| crystal | system | functional | remark | result |
|---|---|---|---|---|
| bixbyite indium(III) oxide | defect pair of Mg incorporated on the In sublattice and Mo incorporated on the In sublattice, charge +2, on the In site with 6 O at 2.18 Å and the In site with 6 O at 2.13 to 2.23 Å, atom: Mg with 6 O at 2.03 to 2.51 Å, part of the defect | r2SCAN ΔSCF | such values missed their lab check, which had only other elements; the frozen core may make Mg's shifts 10 to 20% too large | Mg 2p BE shift referenced to the magnesium-on-indium defect with charge -1 1.28 eV; initial-state component of the Mg 2p XPS chemical shift, referenced to magnesium substituting for indium in the -1 charge state 1.28 eV; core-hole screening contribution to the Mg 2p binding-energy shift with respect to substitutional Mg_In with charge -1 0.00 eV |
| magnesia | defect pair of B incorporated on the Mg sublattice and a vacant O site, charge +3, atom: Mg with 5 O at 1.96 to 2.18 Å, 2.3 Å from the defect | PBEsol ΔSCF on r2SCAN geometries | such values missed their lab check, which had only other elements; the frozen core may make Mg's shifts 10 to 20% too large | EB(Mg 2p) − EB(Mg 2p, perfect crystal) 1.63 eV |